First-principles data

GeH$_4$ adsorbed on non-crystalline SiO$_2$ after drying, with strained, exposed Si atoms and 1.4 free OH per square nanometre, adsorbed as the whole molecule, 0.69 per square nanometre by rev-vdW-DF2//r²SCAN+rVV10 (remark: the same calculation in r2SCAN+rVV10 missed its lab check; one small patch, and a learned potential made the glass; the surface is metastable, as it has a lower form) → adsorption energy (negative if bound) -0.28 eV